First-principles data

## Br–Cd pair (neutral atoms, isolated), lowest electronic state found, classical scattering by the repulsive part of the potential, Cd striking Br at rest, by laboratory energy
scalar-relativistic r²SCAN results
remark: not checked against measurements
−(1/N)(dE/dx)_n at E = 241 eV: 552 eV Å²
−(1/N)(dE/dx)_n at E = 722 eV: 1060 eV Å²
−(1/N)(dE/dx)_n at E = 2407 eV: 1990 eV Å²
−(1/N)(dE/dx)_n at E = 7221 eV: 3110 eV Å²

## He–Ca pair (neutral atoms, isolated), lowest electronic state found, classical scattering by the repulsive part of the potential, Ca striking He at rest, by laboratory energy
scalar-relativistic r²SCAN results
remark: not checked against measurements
−(1/N)(dE/dx)_n at E = 1101 eV: 239 eV Å²
−(1/N)(dE/dx)_n at E = 3304 eV: 319 eV Å²
−(1/N)(dE/dx)_n at E = 11013 eV: 376 eV Å²
−(1/N)(dE/dx)_n at E = 33039 eV: 338 eV Å²

## Hf–Au pair (neutral atoms, isolated), lowest electronic state found, classical scattering by the repulsive part of the potential, Au striking Hf at rest, by laboratory energy
scalar-relativistic r²SCAN results
remark: not checked against measurements
−(1/N)(dE/dx)_n at E = 210 eV: 564 eV Å²
−(1/N)(dE/dx)_n at E = 631 eV: 1140 eV Å²
−(1/N)(dE/dx)_n at E = 2104 eV: 2290 eV Å²
−(1/N)(dE/dx)_n at E = 6311 eV: 4060 eV Å²

## Be–Xe pair (neutral atoms, isolated), lowest electronic state found, classical scattering by the repulsive part of the potential, Be striking Xe at rest, by laboratory energy
scalar-relativistic r²SCAN results
remark: not checked against measurements
−(1/N)(dE/dx)_n at E = 107 eV: 37.4 eV Å²
−(1/N)(dE/dx)_n at E = 321 eV: 57.1 eV Å²
−(1/N)(dE/dx)_n at E = 1069 eV: 82.2 eV Å²
−(1/N)(dE/dx)_n at E = 3206 eV: 99.9 eV Å²